TiNb15 in Pm-3m / PBEsol / density of electronic states g(E) within roughly 0.4 eV on either side of the Fermi level 1.431 states/eV per atom
LuNi₅ intermetallic in P6/mmm / r²SCAN / magnetization M 0.31 μB/atom
Ca₄SSb₂ in I4/mmm / HSE06 / ΔHf -1.40 eV atom⁻¹
NiAgCuAl intermetallic in Pmmm, +2% equibiaxial strain in (001) / mBEEF (remark: doubtful) / energy relative to the unstrained structure 6.470 meV per atom
LiMgFeO3 in Imm2 / rigid-ion Morse (force field) / K0 183 GPa
Nb2C in P-3m1 / SevenNet-l3i5 (machine-learned potential) / softest optical mode frequency at q = 0 (negative if unstable) 162.6 cm-1
Ni5Cu3 in Cmmm / HSE06 (remark: doubtful: it relaxed to a cell whose proportions differ from the given one's by over 8%) / calculated band-gap energy 0.00 eV
Al₂CoIr₂MnZr₂ in P-4m2 / PBEsol (remark: doubtful) / magnetization M 0.00 μB/atom